Ti4Ge3Si (P21/m) | r²SCAN (remark: metallic, and in good metals electrons carry most of the heat) | electronic thermal conductivity by Wiedemann Franz at 300 K 24 W/(m K) | bulk over shear modulus 1.66 | longitudinal sound speed 6.61 km/s | transverse sound speed 3.82 km/s | mean sound speed 4.24 km/s | Debye temperature 505 K | minimum lattice thermal conductivity 1.3 W/(m K)